We ran PBE+D3(BJ) on a Sb substitutional on Se (site 2 of 3) in In3GaSe3S (space group #156) (under -1.5% of biaxial strain in the (0001) plane (on the ordered crystal's own axes), 8.33% Sb) and found that its unit-cell edge length a is 3.867 Å, its unit-cell parameter c is 16.53 Å, its avg. dopant–NN distance (3 neighbors) is 2.591 Å and its relative variation of the volume per atom is -0.428 %.
When the (11-20) surface of PbSiC2 (space group R3m) (5.1 Å film) is calculated with MACE-MPA-0 (machine-learned potential), the surface energy γ is 0.69 J/m^2.
When the (1 0 0) face of ordered Hf0.5Ti0.5O2 (space group #119) (5.9 Å film) is calculated with WC, the valence band maximum below the vacuum level is 6.53 eV.
We ran DFT-PBE on a (11-20) film of Sr2NF (about 8 Å thick ({110} on the underlying cubic axes), with H for the outermost F) and found that its electron affinity (EA) is 1.50 eV.
We ran MACE-MPA-0 (machine-learned potential) on a neutral Rb-on-Cs antisite (site 2 of 2) in ordered Cs0.75Rb0.25Cl (space group #65) (32-atom cell, from the pure elements) and found that its formation energy is 0.08 eV.
We ran HSE06@PBE on AlBN2 (space group Cm) and found that its calculated min. direct gap is 4.063 eV.
When magnesium acetylide (space group #139) is calculated with HSE06@PBE, the calculated widest band gap in the vicinity of the Fermi level is 2.910 eV and the calculated electronic gap between occupied and empty levels is 2.910 eV.
When a neutral interstitial Li atom in ordered Sn0.5Si0.5O2 (space group #65) (24-atom cell, from the pure elements) is calculated with DFT (LDA) (remark: doubtful: it includes the strain energy of another functional's geometry), the formation energy is 0.26 eV.
When the (11-20) face of NiAs-type IrSn (6.1 Å film) is calculated with DFT-PBEsol (remark: doubtful), the electronic density of states near the Fermi level (within about 0.2 eV) is 0.801 states/eV per atom.
When Ti2NbN3 (space group #139) is calculated with PET-OMat-S (machine-learned potential), the volume is 10.2 Å³ per atom.
We ran DFT-PBEsol on a Sn substitutional on Al in CoNi3Al4 (space group #229) (1 in 16) and found that its unit-cell edge length a is 5.746 Å, its avg. dopant–NN distance (8 neighbors) is 2.547 Å and its relative variation of the volume per atom is 1.891 %.
When a sheet of r-BN (space group R3m) (3 layers) is calculated with TPSS, the hole effective mass (harmonic mean over directions) is 1.124 m₀.